DFT results

## Si-XII
DFT-PBEsol results
remark: doubtful: it includes the strain energy of another functional's geometry
energy with respect to the hexagonal diamond structure: 106.6 meV/atom